Q: What does ωB97M-V/SMD//B3LYP-D4 with no outer waters give for [GaF₄(H₂O)₂]⁻ in aqueous solution (octahedrally coordinated, singlet spin state)?
A: The lowest Ga–F Wiberg bond index is 0.48, the largest Ga–F Wiberg bond order is 0.50 and the gallium–water Wiberg bond order (WBO) is 0.28.